Simulation summary

| Crystal | Symmetry | Theory | Result |
|---|---|---|---|
| GaPTeSe3 | P1 | r²SCAN+rVV10 | electron density of states mass 0.61 m_e; effective density of conduction states at 300 K 1.2e+19 per cm³; distance to the next conduction band 1.06 eV; hole mass 0.67 m_e; hole density of states mass 0.74 m_e; effective density of valence states at 300 K 1.6e+19 per cm³ |
| La2TeO6 | P212121 | r²SCAN | electron density of states mass 0.72 m_e; effective density of conduction states at 300 K 1.5e+19 per cm³; distance to the next conduction band 0.40 eV; hole mass 9.1 m_e; hole density of states mass 15 m_e; effective density of valence states at 300 K 1.5e+21 per cm³ |
| RbCuInF6 | Imma | r²SCAN | electron density of states mass 7.3 m_e; effective density of conduction states at 300 K 5e+20 per cm³; distance to the next conduction band of its spin 2.02 eV; hole mass 17 m_e; hole density of states mass 10 m_e; effective density of valence states at 300 K 8.2e+20 per cm³ |
| 1T-PtS2 | P-3m1 | r²SCAN+rVV10 | electron density of states mass 1.2 m_e; effective density of conduction states at 300 K 3.2e+19 per cm³; distance to the next conduction band 0.88 eV; hole mass 0.78 m_e; hole density of states mass 3.3 m_e; effective density of valence states at 300 K 1.5e+20 per cm³ |
| Rb2VO2F3 | #62 | r²SCAN | electron density of states mass 15 m_e; effective density of conduction states at 300 K 1.4e+21 per cm³; distance to the next conduction band 0.00 eV; hole mass 6.0 m_e; hole density of states mass 6.9 m_e; effective density of valence states at 300 K 4.6e+20 per cm³ |
| C7H7BrO2 | #4 | r²SCAN+rVV10 | electron density of states mass 7.3 m_e; effective density of conduction states at 300 K 5e+20 per cm³; distance to the next conduction band 0.00 eV; hole mass 9.7 m_e; hole density of states mass 9.2 m_e; effective density of valence states at 300 K 7e+20 per cm³ |
| C13H8F2N4S | C2/c | r²SCAN+rVV10 | electron density of states mass 4.0 m_e; effective density of conduction states at 300 K 2e+20 per cm³; distance to the next conduction band 0.18 eV; hole mass 7.3 m_e; hole density of states mass 8.1 m_e; effective density of valence states at 300 K 5.8e+20 per cm³ |
| Ba2PdHfO6 (barium palladium hafnium oxide) | #225 | r²SCAN | electron density of states mass 4.4 m_e; effective density of conduction states at 300 K 2.3e+20 per cm³; distance to the next conduction band 0.00 eV; hole mass 3.8 m_e; hole density of states mass 14 m_e; effective density of valence states at 300 K 1.2e+21 per cm³ |